| Compound | Symmetry | Method | Result |
|---|---|---|---|
| LiB(OH)4 (lithium tetrahydroxyborate) | Pbca | r2SCAN | rms displacement along one axis at 0 K (Li) 0.083 Å; rms displacement along one axis at 0 K (H) 0.129 Å; rms displacement along one axis at 0 K (B) 0.057 Å; rms displacement along one axis at 0 K (O) 0.064 Å |
| Ca2BiInO6 | P21/c | r2SCAN | rms displacement along one axis at 0 K (Ca) 0.049 Å; rms displacement along one axis at 0 K (Bi) 0.026 Å; rms displacement along one axis at 0 K (In) 0.032 Å; rms displacement along one axis at 0 K (O) 0.060 Å |